At the DFT (r2SCAN) level, Br1 Cs1 F6 in R$\bar{3}$m shows a density of 3.611 g cm⁻³, a mean NN distance of 2.053 Å, an a of 5.773 Å, a c lattice constant of 15.62 Å and an average nearest-neighbor distance at the 6-coordinate Br site of 1.880 Å.

At the DFT (r2SCAN) level, ordered CsNa$_{0.5}$Li$_{0.5}$ZnO$_2$ in Cm shows a volume per atom of 16.3 A^3/atom.

At the LC-ωPBE level, K2 O4 Rb1 Re1 in I$\bar{4}$ (+1.6% (001) biaxial strain) shows a calculated smallest direct gap of 9.254 eV, a total energy per atom referenced to zero strain of 2.075 meV atom⁻¹ and an avg. in-plane stress (+ = tension) of 1.050 GPa.

According to DFT (PBEsol), ordered GaP$_{0.25}$As$_{0.75}$ in P$\bar{4}$3m has a lowest ω$_{opt}$(Γ) (< 0 if imaginary) of 75.08 cm^-1, a direction-averaged lattice contribution to the thermal conductivity at 300 K of 33.39 W/(m·K) and an average lattice thermal conductivity of the isotopically pure crystal at 300 K of 33.91 W/(m·K).

At the r2SCAN+rVV10 level, ordered Mg$_{0.2}$Hg$_{0.2}$Zn$_{0.6}$S$_{0.6}$Te$_{0.4}$ in Cm shows a formation energy of -0.77 eV/atom.

At the DFT (r2SCAN) level, AgSn2 in Fm-3m (-0.8% biaxial strain in the (111) plane) shows a lowest ω$_{opt}$(Γ) (< 0 if imaginary) of 75.73 cm^-1.

At the HISS+SOC level, Lu2 O7 Sn2 in Fd$\bar{3}$m shows a calculated energy gap of 5.36 eV.

At the rigid-ion Morse (force field) level, ordered Ba$_{0.25}$Sr$_{0.25}$Ca$_{0.5}$O in Cmmm (remark: doubtful: the cell and its end members may not have kept one structure) shows an enthalpy of mixing ΔH$_{mix}$ from the Cmmm end members BaSr$_3$O$_4$ and BaCa$_3$O$_4$ of 58.42 meV atom⁻¹.

At the DFT (r2SCAN) level, Mg3ZrPt4 in Im-3m shows a volume per atom of 16.5 A^3/atom.

According to WC, MgHgS2 in R3m (at 1 GPa) has a calculated smallest direct gap of 0.766 eV.

At the DFT (r2SCAN) level, Ga4Al4P3As5 in Cm (on the lattice of In4Al4P3As5) shows a lowest ω$_{opt}$(Γ) (< 0 if imaginary) of 63.71 cm^-1.

According to DFT (LDA), SiGe4C in P3m1 (at 1.5 GPa) has a volume per atom of 17.6 A^3/atom.

At the PET-MAD-S 1.6 (machine-learned potential) level, Ca1 Pb3 Te4 in Cmmm (remark: doubtful) shows a direction-averaged lattice contribution to the thermal conductivity at 300 K of 1.169 W/(m·K) and an average lattice thermal conductivity of the isotopically pure crystal at 300 K of 1.172 W/(m·K).

According to DFT (PBEsol), K4AuBr2Cl in P2/m has a formation energy of -1.42 eV/atom.

Experiment gives Ba3 Sb2 (phase not stated) a formation enthalpy of -175 kcal/mol (298 K). At the DFT (r2SCAN) level, Ba3 Sb2 in P$\bar{3}$m1 shows a formation energy of -1.28 eV/atom.

According to PET-MAD-S 1.6 (machine-learned potential), GeSi2 in P2/m has a direction-averaged lattice contribution to the thermal conductivity at 300 K of 48.87 W/(m·K) and an average lattice thermal conductivity of the isotopically pure crystal at 300 K of 54.64 W/(m·K).

According to DFT (PBEsol), Ge5Sb3 in Pm-3m (remark: doubtful: the cell and its end members may not have kept one structure) has an alloy formation energy referenced to the R$\bar{3}$m phases of antimony and germanium of 28.35 meV atom⁻¹.

At the hybrid DFT (HSE06) level, Ba2 Cr1 O6 Ta1 in Fm$\bar{3}$m (remark: not the ground state) shows a calculated energy gap of 3.87 eV.

At the DFT (r2SCAN) level, Ag1 Pd5 Ta4 in Cmmm shows a density of 14.07 g cm⁻³, a mean NN distance of 2.781 Å, an a of 4.004 Å, a unit cell dimension b of 20.15 Å, a c lattice constant of 3.990 Å and an average nearest-neighbor distance at the 12-coordinate Ag site of 2.873 Å.

At the DFT (PBEsol) level, Ir3 Pt1 Si4 in P4/mmm shows a calculated energy gap of 0.00 eV.

At the DFT (r2SCAN) level, O6 Sr1 Ta2 in P$\bar{3}$1m shows a formation energy of -3.26 eV/atom.

At the SCAN0 level, ZrCoAs in F-43m shows a volume per atom of 15.8 A^3/atom.

According to BEEF-vdW, Fe2 Rh1 V1 in I4/mmm (remark: doubtful) has a volume per atom of 12.9 A^3/atom.

At the DFT (PBEsol) level, Na1 O3 in P2$_1$ (under uniaxial strain of +1% in the [001] direction) shows a DOS near E$_F$ (about ±0.2 eV) of 1.157 states/eV per atom.